First-principles data

crystal  space group  case  functional  remark  result
tetragonal RhMoZr2  P4/mmm, no. 123  -  DFT-r2SCAN  -  electronic density of states near the Fermi level (within about 0.2 eV) 0.826 states/eV per atom; Fermi-surface average of v_F 3.357 10⁵ m/s; unscreened plasma energy averaged over polarisation directions 4.577 eV; ħω_p,ab 4.710 eV; Drude plasma energy ħω_p along the c axis 4.301 eV; mean ρ_0 × λ over crystal directions 10.74 10⁻¹⁶ Ω m²
tetragonal Nb2TiSb  P4_2/mmc, no. 131  -  DFT-PBEsol  -  electronic density of states near the Fermi level (within about 0.2 eV) 1.278 states/eV per atom
tetragonal SnNiIn  P4/nmm, no. 129  -  SCAN  -  electronic density of states near the Fermi level (within about 0.2 eV) 0.349 states/eV per atom
LiSnSb  P3m1  -  DFT-r2SCAN  -  electronic density of states near the Fermi level (within about 0.2 eV) 0.135 states/eV per atom
cubic copper selenophosphate  P-43m, no. 215  -  vdW-DF3-opt1  -  electronic density of states near the Fermi level (within about 0.2 eV) 0.335 states/eV per atom
rhombohedral Al4NiLaGe2  R-3m, no. 166  +2% biaxial strain in the (0001) plane, other dimensions held  DFT-HSE06  -  electronic density of states near the Fermi level (within about 0.2 eV) 0.180 states/eV per atom; E(ε) − E(0) 10.52 meV/atom; mean in-plane stress σ_∥ (positive = tensile) 4.114 GPa
rhombohedral SnAg5  R32, no. 155  -  r2SCAN+D3(BJ)-ATM  -  electronic density of states near the Fermi level (within about 0.2 eV) 0.268 states/eV per atom
cubic AlZnTi6  Pm-3, no. 200  -  BEEF-vdW  -  electronic density of states near the Fermi level (within about 0.2 eV) 1.004 states/eV per atom
tetragonal Sc4N3  I4/mmm, no. 139  -  r2SCAN+SOC  -  electronic density of states near the Fermi level (within about 0.2 eV) 0.341 states/eV per atom
tetragonal CuBa2O2F2  I4/mmm, no. 139  +1.8% shear strain between [110] and [001]  DFT-HSE06  -  electronic density of states near the Fermi level (within about 0.2 eV) 0.085 states/eV per atom; E(ε) − E(0) 0.420 meV/atom; tangential stress 0.466 GPa
Ni2ZrGe2  I4/mmm  -  DFT-r2SCAN  -  electronic density of states near the Fermi level (within about 0.2 eV) 0.589 states/eV per atom; unscreened plasma energy averaged over polarisation directions 4.964 eV; ħω_p,ab 4.358 eV; Drude plasma energy ħω_p along the c axis 5.996 eV; mean ρ_0 × λ over crystal directions 10.61 10⁻¹⁶ Ω m²; (ρλ)_ab 12.73 10⁻¹⁶ Ω m²
tetragonal PTe  I4/mmm, no. 139  -  rVV10  -  electronic density of states near the Fermi level (within about 0.2 eV) 0.406 states/eV per atom; Fermi-surface average of v_F 9.986 10⁵ m/s
cubic SnNiP  F-43m, no. 216  -  DFT-HSE06  -  electronic density of states near the Fermi level (within about 0.2 eV) 0.451 states/eV per atom; Fermi-surface average of v_F 7.092 10⁵ m/s
trigonal NbTaSi2C4  P3m1, no. 156  -  revTPSS  doubtful: the average over energy may be far from the value at the Fermi level itself, and can even change the other way  electronic density of states near the Fermi level (within about 0.2 eV) 0.321 states/eV per atom
hexagonal Pt4HfYSi2  P-6m2, no. 187  -  MS2  -  electronic density of states near the Fermi level (within about 0.2 eV) 0.185 states/eV per atom
hexagonal Zr4SbC2As  P-6m2, no. 187  -  SG4  doubtful: the average over energy may be far from the value at the Fermi level itself, and can even change the other way  electronic density of states near the Fermi level (within about 0.2 eV) 0.467 states/eV per atom